Calculated properties

Calculations on RbVMo₂O₈ in P3̄m1 with r2SCAN+U yield a computed band-gap energy of 1.35 eV.

Calculations on Al₂Si₃O₈F₂ in P1 with DD-r2SCANH yield a computed band-gap energy of 10.47 eV.

With r2SCAN, we obtain for NiBe₃P₂ in Pn3̄m a computed band-gap energy of 0.00 eV.

With r2SCAN, we obtain for KCu₄MgV₃O₁₃ in P2₁/m a computed band-gap energy of 0.92 eV.

With HSE06, we obtain for ZnNi₃O₄ in Pm3̄m a computed band-gap energy of 3.70 eV.

Calculations on ThMn₂Co₃ in P6/mmm with r2SCAN yield a computed band-gap energy of 0.00 eV.

Calculations on double perovskite Sr₂CaUO₆ with HSE06 yield a computed band-gap energy of 4.14 eV.

With r2SCAN+rVV10, we obtain for Th3P4-type Th₃Sb₄ a computed band-gap energy of 0.23 eV.

Calculations on Rb₃Ca₂Br₆F in I4/mmm with HSE06 yield a computed band-gap energy of 5.41 eV.

Calculations on K₂LiAs in Cmcm with HSE06 yield a computed band-gap energy of 1.27 eV.

Calculations on Pd₂Au₇P in Cmmm (non-spin-polarized) with r2SCAN yield a computed band-gap energy of 0.00 eV.

With r2SCAN+U, we obtain for Rb₂CrO₃ in Pbcn a computed band-gap energy of 1.79 eV.